| formula | symmetry | case | functional | remark | result | measured |
|---|---|---|---|---|---|---|
| InGaS2 | R3m | sheet, 1 layer | vdW-DF | - | orientationally averaged effective hole mass (harmonic average) 2.611 mₑ | - |
| indium monosulfide | C2/m | 2D form, 3 layers | PBE+D3(BJ) | - | orientationally averaged effective hole mass (harmonic average) 1.291 mₑ | - |
| ScAlTaNbO8 | Cm | - | LDA | doubtful | orientationally averaged effective hole mass (harmonic average) 4.978 mₑ | - |
| Li2TaNbO6 | Amm2 | - | PBEsol | - | orientationally averaged effective hole mass (harmonic average) 3.184 mₑ; Hill shear modulus 15.35 GPa; polycrystalline Young's modulus (Hill) 43.07 GPa; polycrystalline Poisson's ratio ν (Hill average) 0.403; longitudinal wave velocity of the polycrystalline aggregate 4.532 km s⁻¹ | - |
| massicot (lead(II) oxide) | - | 2D form, 1 layer | rVV10 | - | orientationally averaged effective hole mass (harmonic average) 1.306 mₑ | - |
| PdTa2N3Br3 | Cm | - | LDA | - | orientationally averaged effective hole mass (harmonic average) 0.587 mₑ | - |
| Sn3S2Se4 | R3 | 2D form, 2 layers | r2SCAN | - | orientationally averaged effective hole mass (harmonic average) 0.435 mₑ | - |
| InGaSSe | R3m | - | LDA | - | orientationally averaged effective hole mass (harmonic average) 0.190 mₑ | - |
| boron nitride | P-6m2 | 2D form, 2 layers | r²SCAN+rVV10 | - | orientationally averaged effective hole mass (harmonic average) 1.443 mₑ | - |
| rhombohedral indium monoselenide | - | - | PBE | doubtful: the gap is so narrow that the bands may be inverted | orientationally averaged effective hole mass (harmonic average) 0.096 mₑ | hole mass = 0.73 m_e (γ, in the basal plane, photoluminescence) |
| Ge2TeSe | Pmc21 | 2D form, 3 layers | LDA | - | orientationally averaged effective hole mass (harmonic average) 0.289 mₑ | - |
| Hf2SiGeO8 | P-1 | - | PBE | - | orientationally averaged effective hole mass (harmonic average) 1.971 mₑ | - |